Computed values

Formula & Symmetry & Case & Method & Remark & Result \\
\hline
Y2Ru2Si2C & C2/m & interstitial He & r2SCAN & in a cell of 14 atoms & binding energy of one added He atom -2.07 eV; volume that one added He atom takes up 5.0 Å³ \\
AsGeTe2 & P4/mmm, no. 123 & interstitial He (He_i) & r2SCAN+rVV10 & - & binding energy of one added He atom -1.09 eV; volume that one added He atom takes up 15.0 Å³; change of the cell's net moment with one He atom added 0.00 μB \\
C2Hf3N & P-3m1, no. 164 & interstitial He (He_i) & r2SCAN & - & binding energy of one added He atom -3.98 eV; volume that one added He atom takes up 5.6 Å³; change of the cell's net moment with one He atom added 0.00 μB \\
N4O8Zr7 & P1, no. 1 & interstitial He (He_i) & r2SCAN & in a cell of 19 atoms & binding energy of one added He atom -1.17 eV; volume that one added He atom takes up 2.3 Å³ \\
C3GaTi2Zr2 & P63/mmc, no. 194 & interstitial He (He_i) & r2SCAN & - & binding energy of one added He atom -2.32 eV; volume that one added He atom takes up 7.2 Å³; change of the cell's net moment with one He atom added 0.00 μB \\
La4Ni3Rh & Pmm2, no. 25 & interstitial He (He_i) & r2SCAN & - & binding energy of one added He atom -1.13 eV; volume that one added He atom takes up 8.1 Å³; change of the cell's net moment with one He atom added 0.00 μB \\
CuGe64 & R-3m & interstitial He & PBEsol & - & binding energy of one added He atom -0.71 eV; volume that one added He atom takes up 0.7 Å³; change of the cell's net moment with one He atom added 0.00 μB \\
AsNb5Si2 & I4/mcm, no. 140 & interstitial He (He_i) & r2SCAN & - & binding energy of one added He atom -3.83 eV; volume that one added He atom takes up 4.5 Å³; change of the cell's net moment with one He atom added 0.00 μB \\
C3Ga2Zr5 & R-3m, no. 166 & interstitial He (He_i) & r2SCAN & - & binding energy of one added He atom -1.28 eV; volume that one added He atom takes up 4.1 Å³; change of the cell's net moment with one He atom added 0.00 μB \\
MoNi2Rh & Pmm2, no. 25 & interstitial He (He_i) & r2SCAN & - & binding energy of one added He atom -4.13 eV; volume that one added He atom takes up 6.3 Å³; change of the cell's net moment with one He atom added 0.00 μB \\
C7Nb10 & C2/m, no. 12 & interstitial He (He_i) & r2SCAN & - & binding energy of one added He atom -2.96 eV; volume that one added He atom takes up 4.3 Å³; change of the cell's net moment with one He atom added 0.00 μB \\
Co7Mn & Fm-3m, no. 225 & interstitial He (He_i) & r2SCAN & - & binding energy of one added He atom -4.62 eV; volume that one added He atom takes up 8.5 Å³; change of the cell's net moment with one He atom added 0.24 μB \\